{"compound": "wurtzite AlN", "space_group": "P63mc", "system": "Si on Al's site next to Ti on Al's site, charge 0, spin 1, about C1 symmetry, nucleus: Al with 4 N at 1.83 to 1.91 Å, 3.14 Å from the atom with the most spin", "method": "PBEsol on HSE06 geometries", "quadrupole coupling eQVzz/h of ²⁷Al [MHz]": -3.62, "net spin on the atom (in its Voronoi cell) [electrons]": 0.008}
{"compound": "theta-Al2O3", "system": "defect pair of Hf incorporated on the Al sublattice and an Al vacancy, charge -1, spin 1/2, on the Al site with 4 O at a mean 1.77 Å and the Al site with 6 O at a mean 1.93 Å, about Cs symmetry, nucleus: Al with 4 O at 1.75 to 1.79 Å, 4.33 Å from the atom with the most spin, mean of 2 alike", "method": "DD-PBE0 on HSE06 geometries", "quadrupole coupling eQVzz/h of ²⁷Al [MHz]": 5.52, "net spin on the atom (in its Voronoi cell) [electrons]": 0.000}